Calculated properties

Task: estimate the DFT (PBEsol) result for the (010) 180° domain wall in orthorhombic Pca21 HfO2 (with the tetragonal pattern kept and the polar layers in register, strained across the polar axis by 0% along a and +3% along b) (remark: not checked against measurements; the functionals may have ended in unlike forms of the wall).
Answer: wall energy 293.6 mJ/m²

Q: What does r2SCAN on r2SCAN+rVV10 geometries give for the (010) 180° domain wall in orthorhombic Pca21 Hf0.875Ti0.125O2 (with the tetragonal pattern reversed and the polar layers in register, which is locally Pbca, one random arrangement of 168 sites) (remark: not checked against measurements)?
A: The wall energy is -11 mJ/m².